Simulation summary

Au2SbF8 in C2/m / r2SCAN+rVV10 / bare plasma frequency ω_pl: 2.56 eV / r.m.s. Fermi speed: 7.55 ×10⁵ m/s / figure of merit ρ_0λ: 56.5 ×10⁻¹⁶ Ω m² / smallest principal plasma frequency: 0.06 eV / maximum plasma frequency: 4.43 eV / ρ_0λ along the best axis: 18.9 ×10⁻¹⁶ Ω m²
FeGe2F6 in C2/c / r2SCAN+U+rVV10 / electron effective mass for density of states calculations: 1.1 m₀ / electron effective density of states (Nc) at 300 K: 2.9e+19 cm⁻³ / spacing of the two lowest conduction bands in the spin channel of the CBM: 0.81 eV / hole mass: 41 m₀ / hole density-of-states effective mass: 18 m₀ / effective density of states for holes at T = 300 K: 2e+21 cm⁻³
Pd3Bi2S2 in C2/m / DFT (r2SCAN) / maximum ρλ over the transport axes: 40.1 ×10⁻¹⁶ Ω m²
La4BiTeSe2 in P2/m / r2SCAN+rVV10 / average La Bader charge: 1.53 e / average Bi Bader charge: -1.60 e / average Te Bader charge: -1.40 e / average Se Bader charge: -1.55 e
SrAl2O4 in Ama2 / r2SCAN with spin–orbit coupling / spin-splitting energy ΔE (VB): 0.00 meV / spin-orbit-induced spin splitting in the conduction band: 0.00 meV
BaMgGa in P-62m / DFT (r2SCAN) / Ba 5d partial density of states at the Fermi level per eV per Ba atom: 0.41 / Ga 4s partial density of states at the Fermi level per eV per Ga atom: 0.013 / Ga 4p partial density of states at the Fermi level per eV per Ga atom: 0.72
SnN2 in Pa-3 / DFT (r2SCAN) / average Bader volume per Sn atom: 11.3 Å³ / average Bader volume per N atom: 10.8 Å³
Zr8NS2 in C2/m / DFT (r2SCAN) / average Bader volume per Zr atom: 19.3 Å³ / average Bader volume per N atom: 12.7 Å³ / average Bader volume per S atom: 20.3 Å³